Simulation summary

Within DFT-r2SCAN, La4O3 (space group I4/mmm, tetragonal) (-1% (001) biaxial strain) is found to have an average volume per atom of 19.6 Å^3/atom.
Nb4Ta2Mo (space group C2/m, monoclinic) was studied in DFT-PBEsol, where its average volume per atom equals 17.2 Å^3/atom.
Mo4NiNb (space group Cmmm, orthorhombic) was studied in DFT-HSE06, where its average volume per atom equals 15.1 Å^3/atom.
Within rVV10, Sn3Si (space group I-42d) is found to have an average volume per atom of 26.5 Å^3/atom.
Pt4TaSr2Si3 (space group P-4m2, tetragonal) was studied in r2SCAN+SOC, where its average volume per atom equals 18.9 Å^3/atom.
Within SevenNet-l3i5 (machine-learned potential), InZn3Y4 (space group R-3m, rhombohedral) (+2% (11-20) biaxial strain) is found to have an average volume per atom of 24.6 Å^3/atom.
Within rev-vdW-DF2, ScHOSe (space group Cmc21, orthorhombic) is found to have an average volume per atom of 17.0 Å^3/atom.
Within DFT (LDA), NiCo3 (space group P-6m2, hexagonal) is found to have an average volume per atom of 10.0 Å^3/atom.
Within PET-MAD-S 1.6 (machine-learned potential), Ta5Ga3 (space group I4/mcm) (+1.6% biaxial strain in the (110) plane) is found to have an average volume per atom of 16.9 Å^3/atom.
Within TM, InSnAu2Co (space group P3m1, trigonal) (FM ordering) is found to have an average volume per atom of 18.9 Å^3/atom.
Al2SnCo (space group Cmcm, orthorhombic) was studied in MACE-MPA-0 (machine-learned potential), where its average volume per atom equals 16.1 Å^3/atom.
Within DFT-PBEsol, MoVZr3C5 (space group Cm, monoclinic) is found to have an average volume per atom of 11.3 Å^3/atom.
Pt5ZnAl2 (space group Cmmm) was studied in PET-OMat-S (machine-learned potential), where its average volume per atom equals 14.8 Å^3/atom.
K4Sn4As2BiSb (space group I4mm) was studied in DFT-r2SCAN, where its average volume per atom equals 35.9 Å^3/atom.
Within PET-OMat-S (machine-learned potential), WZn7 (space group I4/mmm) is found to have an average volume per atom of 14.7 Å^3/atom.
PbNi6Ti (space group P4/mmm, tetragonal) was studied in DFT-r2SCAN, where its average volume per atom equals 12.4 Å^3/atom.